First-principles data

compound & space group & system & theory & calculated largest eigenvalue gap in the neighborhood of the Fermi level [eV] & calculated E_gap (HOMO-LUMO) [eV] \\
\hline
ScAlN2 & R-3m & Si substituting for N, 12.5% Si & r2SCAN & 0.699 & 0.000 \\